DFT results

Cs2NaLi2Br5 (C2/m); PET-OMat-S+D3(BJ) (machine-learned potential) (remark: doubtful: the cell and its end members may not have kept one structure); energy of mixing from Cs2Li3Br5 and Cs2Na3Br5 in the C2/m structure -19.09 meV/atom